DFT results

| Compound | Space group | Case | Theory | Remark | Result |
|---|---|---|---|---|---|
| hexagonal La6AlSb2 | P-62m | - | optB88-vdW | - | density of states within about 0.2 eV of the Fermi energy 1.342 states/eV per atom |
| monoclinic Ga2Ge2O7 (010) surface | C2/m | 4.3 Å thick layer | hybrid DFT (HSE06) | - | theoretical Eg 3.78 eV |
| orthorhombic HfPdSi (001) surface | Pnma | 3.8 Å thick layer | DFT (r2SCAN) | - | nearest-neighbor distance averaged over all atoms 2.464 angstrom; geometric slab thickness excluding atomic radii 2.163 angstrom; minimum nearest-neighbour distance 2.357 angstrom |
| monoclinic BaCuSnSb | P21/m | - | DFT (r2SCAN) | - | density of states within about 0.4 eV of the Fermi energy 0.371 states/eV per atom |
| cubic MnCo2Ge | Fm-3m | Fe dopant on a Co site, 1 of 16 replaced | PBEsol+DMFT | - | largest local d moment surviving at long times in the paramagnet 3.374 Bohr magnetons; largest instantaneous d-shell moment m_inst 3.559 Bohr magnetons |
| tetragonal HfNb2Ga2 (100) surface | P4/mbm | 10.5 Å thick layer | DFT (PBEsol) | - | surface energy per unit area 2.71 J/m^2 |
| BaSrLa2CoTe2O12 | R3 | - | hybrid DFT (HSE06) | - | transverse sound velocity vt of the polycrystalline aggregate 2.845 km/s; Debye temperature ΘD from the average sound velocity 397.3 K |
| orthorhombic PrPdGa | Pnma | - | TASK | - | theoretical Eg 0.00 eV |
| Co3C2Se2O10 | C2/m | neutral Co vacancy (site 2 of 2), 34-atom cell, from the pure elements | AM05 | doubtful: it includes the strain energy of another functional's geometry | defect formation energy 1.13 eV |
| B2 ScIr (110) surface | Pm-3m | 11.3 Å thick layer | hybrid DFT (HSE06) | doubtful: it includes the strain energy of another functional's geometry | surface energy per unit area 2.14 J/m^2 |
| CaCo2SiP | I4mm | (100) surface, 3.8 Å film | hybrid DFT (HSE06) | - | vacuum work function 4.02 eV |
| L12 TiPt3 | - | - | DFT-LDA | - | density of states within about 0.4 eV of the Fermi energy 0.747 states/eV per atom |
| triclinic Li3IrO4 | P-1 | - | LAK | - | theoretical largest spacing between adjacent energy levels near the Fermi level 1.304 eV; theoretical gap between the highest occupied and lowest unoccupied levels 1.151 eV |
| MgHg2ZnSe4 | I-42m | - | AM05 | - | atomic volume 27.6 Å³/atom |
| orthorhombic Ag7Al3 (110) surface | Pmm2 | 4.7 Å thick layer | hybrid DFT (HSE06) | - | theoretical Eg 0.00 eV |
| LaRu2GeN | Cmcm | (100) surface, 5.9 Å film | DFT (PBEsol) | - | density of states within about 0.2 eV of the Fermi energy 0.732 states/eV per atom |
| tetragonal La4YGa5 | P4/mmm | - | TASK | - | density of states within about 0.2 eV of the Fermi energy 0.453 states/eV per atom |
| TaSSe | - | Cl substituting for S in a sheet, 1 in 12 | DFT (r2SCAN) | doubtful | vacuum work function 5.71 eV |
| orthorhombic zinc metasilicate | Ibam | Sn dopant on a Si site, x_Sn = 12.5% | GW (G0W0 from r2SCAN) | - | theoretical largest spacing between adjacent energy levels near the Fermi level 5.681 eV; theoretical gap between the highest occupied and lowest unoccupied levels 5.681 eV |
| InGa2Al3Sb6 | Cm | Si substituting for Ga (site 2 of 2), 1 in 6 | hybrid DFT (HSE06) | doubtful: it includes the strain energy of another functional's geometry | substitution energy E_sub 1.81 eV |
| rhombohedral Sc5SeS4 | R-3m | Br dopant on a Se site, 1 of 4 replaced | BEEF-vdW | doubtful: it includes the strain energy of another functional's geometry | substitution energy E_sub 1.00 eV |
| YLu5Ru4Ni2 | I4/mmm | - | PET-OMat-S (machine-learned potential) | - | atomic volume 18.5 Å³/atom |
| monoclinic Sr2CaZn9 | C2/m | neutral Sr vacancy, 36-atom supercell, referenced to the pure elements | hybrid DFT (HSE06) | doubtful: it includes the strain energy of another functional's geometry | defect formation energy 1.22 eV |
| monoclinic AlInGa3P5 | Cm | - | GFN1-xTB (tight binding) | - | excess enthalpy over a mechanical mixture of Imm2 In2Ga3P5 and Imm2 Al2Ga3P5 -45.67 meV atom⁻¹ |
| tetragonal Mn3Si4 (101) surface | I4/mmm | 8.5 Å thick layer | DFT (PBEsol) | - | surface energy per unit area 2.69 J/m^2 |
| tetragonal Ca4AsBiO | I4mm | F dopant on an O site, 1 of 5 replaced | DFT (r2SCAN) | - | unit cell dimension a 4.618 angstrom; c-axis lattice parameter 16.41 angstrom; average distance from the dopant site to its 5 nearest neighbors 2.411 angstrom; change in cell volume per atom 0.610 % |
| orthorhombic Pd3In2As | Cmc21 | - | DFT (PBEsol) | without LO-TO splitting | maximum zone-center phonon frequency (no LO-TO splitting) 258 cm⁻¹ |
| tetragonal U2Ir2Sn | P4/mbm | - | DFT (r2SCAN) | - | density of states within about 0.4 eV of the Fermi energy 1.262 states/eV per atom; degree of spin polarisation around EF 50.52 %; maximum local spin moment 1.791 Bohr magnetons |
| monoclinic CuSn2As3 | Cc | - | DFT (r2SCAN) | - | unit cell dimension a 7.212 angstrom; lattice parameter b 12.49 angstrom; c-axis lattice parameter 7.232 angstrom; ρ 5.692 g/cm^3; nearest-neighbor distance averaged over all atoms 2.457 angstrom; conventional-cell β 109.6 ° |
| HfSnS3Te | P3m1 | P substituting for S (site 1 of 3), 1 in 12 | r2SCAN+D3(BJ) | - | unit cell dimension a 3.729 angstrom; c-axis lattice parameter 12.10 angstrom; average distance from the dopant site to its 3 nearest neighbors 2.577 angstrom; change in cell volume per atom -3.061 % |
| cubic Sc2RuCo (110) surface | Fm-3m | 11.0 Å thick layer | hybrid DFT (HSE06) | doubtful: it includes the strain energy of another functional's geometry | surface energy per unit area 2.19 J/m^2 |
| CoNi2 | - | (001)-oriented film, t_film ≈ 12 Å, surface ∥ parent {111}_cubic, outermost Ni → Fe | DFT (r2SCAN) | - | vacuum work function 5.24 eV |